Computed values

Crystal	Space group	System	observed	Theory	Remark	v_L (polycrystal) [km s⁻¹]	Speed of sound (shear waves, polycrystal) [km s⁻¹]	Debye temperature from elastic constants [K]
Ti₃Si	Pm3̄n	lattice parameters set to V₃Si values	-	PET-OMat-S (machine-learned potential)	-	8.364	4.173	592.9
SrCaNI	P-6m2	-	-	GGA-PBEsol	-	4.458	2.578	295.1
cubic Sc₃In	-	-	Sc3In (P63/mmc): Debye temperature 343 K (from elastic constants, sound velocity)	SevenNet-0 (machine-learned potential)	-	4.266	1.668	197.4
Co2O3	Ia-3	-	-	MACE-MPA-0 (machine-learned potential)	-	5.524	2.958	457.8
TaW₂	Fd3̄m	-	-	PET-OMat-S (machine-learned potential)	-	4.563	2.244	288.6
VCuZn₂	P4/mmm	-	-	GGA-PBEsol	not the ground state	5.204	2.795	395.0
Mn₅Au	Cmmm	-	-	GGA-PBEsol	-	5.192	3.212	459.4
Nb₆FeRh	Pm3̄	-	-	PET-OMat-S (machine-learned potential)	-	5.890	3.057	396.3
RbKNaSb	P-6m2	-	-	GGA-PBEsol	-	3.017	1.766	172.6
Ni2O3	Ia-3	-	-	SevenNet-0 (machine-learned potential)	-	5.412	2.562	399.1
TiFeNiZn	F4̄3m	-	-	PET-OMat-S (machine-learned potential)	-	5.896	3.155	453.0
rock-salt TaC	Fm3̄m	-	Debye temperature 616 K (calorimetric, per gram-atom basis, average or preferred value, low-temperature heat capacity)	PET-MAD-S 1.6 (machine-learned potential)	-	5.544	3.124	463.9
CrC	Fm3̄m	-	-	r²SCAN	doubtful	8.381	4.279	688.2
HfAg₃	Pm3̄m	-	-	SevenNet-0 (machine-learned potential)	-	3.534	1.579	200.1
Cr₃Pt	Pm3̄m	-	-	SevenNet-l3i5 (machine-learned potential)	-	5.682	2.630	376.2
TbPd₄Au	F4̄3m	-	-	SevenNet-0 (machine-learned potential)	-	3.764	1.564	201.2
Ir₃Ge	Pm3̄m	lattice parameters set to Ni₃Ge values	-	SevenNet-l3i5 (machine-learned potential)	-	6.919	2.144	323.5
Ta₃Ni	Pm3̄n	lattice parameters set to Ta₃Pd values	-	EAM (force field)	-	3.514	1.702	215.9
TiAgCo₂	P4/mmm	-	-	r²SCAN	doubtful	5.669	3.249	455.3
L10 NiPd	-	-	-	GGA-PBEsol	-	5.405	2.742	393.2
CuFeSb	P4/nmm	-	-	GGA-PBEsol	-	4.555	2.375	318.6
Fe2Pd3Ni3	Pmmm	-	-	r²SCAN	-	5.531	2.880	411.3
BaB₆	Pm3̄m	-	Debye temperature 824 K	PET-MAD-S 1.6 (machine-learned potential)	-	8.271	5.112	752.0
Mg₄Ta₄FeRu₃Ni₄	P4̄3m	-	-	PET-OMat-S (machine-learned potential)	-	4.913	2.368	324.4